Computed values

Crystal & Case & Method & Remark & Energy of reaction with all species adsorbed separately [eV] \\
\hline
reaction CH3C(CH2)C(CH3)CH3* → dmbd* + H* on Al/Ru-terminated RuAl(110) & dmbd: 2,3-dimethylbutadiene & RPBE//rev-vdW-DF2 & not checked against measurements & -0.42 \\
surface reaction N$_{2}$O_ads → NO_ads + N_ads on Mo(110) with 2.7 × 10¹⁴ cm⁻² of preadsorbed CH$_{2}$CHCH$_{2}$ & 1.12 nm² cell & optB88-vdW//rev-vdW-DF2 & not checked against measurements; an adsorbed state may be short-lived; it may split as it lands & -1.83 \\